When columbite-type manganese(II) tantalate (evaluated at temperature T = 600 K) is calculated with r2SCAN+U, the frequency at 50% cumulative lattice thermal conductivity for 100 nm grains is 67 cm-1 and the frequency at 90% cumulative lattice thermal conductivity for 100 nm grains is 309 cm-1.
When Mg2Ga2SeS4 [P-3m1, no. 164] (evaluated at temperature T = 300 K) is calculated with r2SCAN+rVV10, the frequency at 50% cumulative lattice thermal conductivity for 100 nm grains is 88 cm-1 and the frequency at 90% cumulative lattice thermal conductivity for 100 nm grains is 138 cm-1.
When CuMg2(AsO4)2 [P-1] (at 300 K) is calculated with DFT-r2SCAN, the frequency at 50% cumulative lattice thermal conductivity for 100 nm grains is 93 cm-1 and the frequency at 90% cumulative lattice thermal conductivity for 100 nm grains is 242 cm-1.
When Mg2Al2Te2Se3 [P-3m1, no. 164] (evaluated at temperature T = 300 K) is calculated with r2SCAN+rVV10, the frequency at 50% cumulative lattice thermal conductivity for 100 nm grains is 65 cm-1 and the frequency at 90% cumulative lattice thermal conductivity for 100 nm grains is 107 cm-1.
We ran DFT-r2SCAN on NiCrTiS4 [Imma] (at 600 K) and found that its frequency at 50% cumulative lattice thermal conductivity for 100 nm grains is 65 cm-1 and its frequency at 90% cumulative lattice thermal conductivity for 100 nm grains is 179 cm-1.
We ran DFT-r2SCAN on SrRuVO6 [P3, no. 143] (evaluated at temperature T = 300 K) and found that its frequency at 50% cumulative lattice thermal conductivity for 100 nm grains is 70 cm-1 and its frequency at 90% cumulative lattice thermal conductivity for 100 nm grains is 182 cm-1.
We ran r2SCAN+U on ilmenite-type ZnMnO3 (evaluated at temperature T = 300 K) and found that its frequency at 50% cumulative lattice thermal conductivity for 100 nm grains is 98 cm-1 and its frequency at 90% cumulative lattice thermal conductivity for 100 nm grains is 266 cm-1.
When TlErSe2 [R-3m] (at 300 K) is calculated with r2SCAN+rVV10, the frequency at 50% cumulative lattice thermal conductivity for 100 nm grains is 55 cm-1 and the frequency at 90% cumulative lattice thermal conductivity for 100 nm grains is 149 cm-1.
When Sr4SiP4 [P42/nmc] (at 600 K) is calculated with r2SCAN+rVV10, the frequency at 50% cumulative lattice thermal conductivity for 100 nm grains is 50 cm-1 and the frequency at 90% cumulative lattice thermal conductivity for 100 nm grains is 114 cm-1.
When spinel MnIn2O4 (evaluated at temperature T = 600 K) is calculated with r2SCAN+U, the frequency at 50% cumulative lattice thermal conductivity for 100 nm grains is 72 cm-1 and the frequency at 90% cumulative lattice thermal conductivity for 100 nm grains is 181 cm-1.
When FeAsP [Pmn21, no. 31] (evaluated at temperature T = 600 K) is calculated with DFT-r2SCAN, the frequency at 50% cumulative lattice thermal conductivity for 100 nm grains is 155 cm-1 and the frequency at 90% cumulative lattice thermal conductivity for 100 nm grains is 298 cm-1.
When BaSr2(PO4)2 [R-3m, no. 166] (evaluated at temperature T = 300 K) is calculated with DFT-r2SCAN, the frequency at 50% cumulative lattice thermal conductivity for 100 nm grains is 69 cm-1 and the frequency at 90% cumulative lattice thermal conductivity for 100 nm grains is 204 cm-1.
We ran DFT-r2SCAN on SrCaFe2As2F2 [P4mm, no. 99] (evaluated at temperature T = 600 K) and found that its frequency at 50% cumulative lattice thermal conductivity for 100 nm grains is 72 cm-1 and its frequency at 90% cumulative lattice thermal conductivity for 100 nm grains is 216 cm-1.
When SnSe2 (stannic selenide) [I-42d, no. 122] (evaluated at temperature T = 600 K) is calculated with r2SCAN+rVV10, the frequency at 50% cumulative lattice thermal conductivity for 100 nm grains is 30 cm-1 and the frequency at 90% cumulative lattice thermal conductivity for 100 nm grains is 91 cm-1.
When PtP2 (platinum diphosphide) [Pnnm, no. 58] (evaluated at temperature T = 300 K) is calculated with DFT-r2SCAN, the frequency at 50% cumulative lattice thermal conductivity for 100 nm grains is 119 cm-1 and the frequency at 90% cumulative lattice thermal conductivity for 100 nm grains is 285 cm-1.
When Na2CoCl4 (sodium tetrachlorocobaltate(II)) [Pnma, no. 62] (evaluated at temperature T = 300 K) is calculated with r2SCAN+U, the frequency at 50% cumulative lattice thermal conductivity for 100 nm grains is 37 cm-1 and the frequency at 90% cumulative lattice thermal conductivity for 100 nm grains is 100 cm-1.